Calculated properties

In vacancy near the heterointerface of In0.5Ga0.5As grown pseudomorphically on InP(001), 2.2 Å into the In0.5Ga0.5As from interface 1, at a site bonded to 4 As by HSE06 (remark: one site in one model; the defect moves or rebonds away from this site) → net spin moment (charge state +1) 0.00 μB, shortest distance across the vacancy, As-As (charge state +1) 2.47 Å
N on Si's site near the interface of pseudomorphic Si0.75Ge0.25 on Si(001), 0.3 Å into the Si from interface 1, at a site bonded to 4 Si by HSE06 (remark: one site in one model) → net spin moment (charge state 0) 1 μB, length of the N atom's shortest bond, to Si (charge state 0) 1.831 Å, intrinsic atomic orbital (IAO) charge of the N atom (charge state 0) -0.96 e, largest Hirshfeld spin of one atom, on Si (charge state 0) 0.48 μB
an O vacancy near the interface of Al2O3 on Ge(001), 6.0 Å into the amorphous Al2O3 from interface 1, the upper (001) face of Ge against Al2O3, at a site bonded to 3 Al by HSE06 (remark: one site in one model) → net spin moment (charge state +1) 1 μB, shortest distance across the vacancy, Al-Al (charge state +1) 3.35 Å, largest Hirshfeld spin of one atom, on Al (charge state +1) 0.34 μB
O interstitial near the o-Hf0.5Zr0.5O2(100)/a-SiO2 interface, 0.2 Å into the orthorhombic Hf0.5Zr0.5O2 from interface 1, bonded to 1 Hf + 2 Zr at charge +1, bonded to 1 Hf + 2 Zr at charge -2 by HSE06 (remark: one site in one model; the defect moves or rebonds away from this site) → net spin moment (charge state +1) 1 μB, length of the O atom's shortest bond, to Hf (charge state +1) 2.117 Å, intrinsic atomic orbital (IAO) charge of the O atom (charge state +1) -0.82 e, largest Hirshfeld spin of one atom, on O (charge state +1) 0.62 μB
one N atom on free-standing monolayer h-BN, six-atom hole of one ring, where it lands by HSE06-D3(BJ) on r2SCAN+rVV10 geometries → net spin moment 1 μB, computed gap between the filled and empty levels at Γ (in a periodic sheet of 66 atoms) 2.39 eV
one S atom on free-standing monolayer h-BN with a four-atom hole (one N and its three neighbours) whose 6 rim atoms are replaced by O, at the transition state for passing through by rev-vdW-DF2 on r2SCAN+rVV10 geometries (remark: a lower path may be missing) → net spin moment 2 μB
substitutional Y on the W site with an adjacent H adatom in freestanding single-layer 2H-WS2 by HSE06 (remark: the same atoms are lower as another defect; the spin is unsure; may be a broken-symmetry spin state; such sites, shapes and spins missed their lab check) → net spin moment (charge 0) 0.0 μB
one B atom on free-standing monolayer 1H-WSe2 lacking two Se atoms, one from each face and as near each other as possible, at the transition state for passing through by rev-vdW-DF2 on r2SCAN+rVV10 geometries (remark: bonds of the sheet break open) → net spin moment 1 μB